Calculated properties

Crystal	Symmetry	System	Theory	Remark	Result
Ru3Pt	Pmm2	+0.8% uniaxial strain along [010]	GGA-PBEsol	-	mean density of states in a window of roughly ±0.2 eV centred on EF 1.079 states/eV per atom; Fermi velocity averaged over the Fermi surface 3.891 10⁵ m/s; strain energy 1.288 meV per atom; uniaxial tensile stress (negative in compression) 3.953 GPa
RuSi2	Fm-3m	-	DFT-LDA	-	average volume per atom 14.8 Å3/atom
Mo2SeTe3	P-3m1	P-3m1 order with 20% unlike pairs	DFT-LDA	doubtful	average electron effective mass 0.74 m₀
MoSe2	-	nanosheet, +2.4% in-plane uniaxial strain perpendicular to the shortest lattice vector	GFN1-xTB (tight binding)	-	calculated electronic band gap 1.16 eV
SiC7	P-43m	+2.4% biaxial strain parallel to (001)	GGA-PBEsol	without LO-TO splitting	ω_max(Γ) 1182 cm^-1
WTi3Se5Te3	P3m1	at a pressure of 2 GPa	rVV10	-	average volume per atom 23.2 Å3/atom
Pb2TiSnO6	Amm2	-	SevenNet-0 (machine-learned potential)	-	E_f -1.88 eV atom⁻¹
Ga2BP3	Imm2	at a pressure of 10 GPa	PBE0@PBE	-	calculated electronic band gap 2.05 eV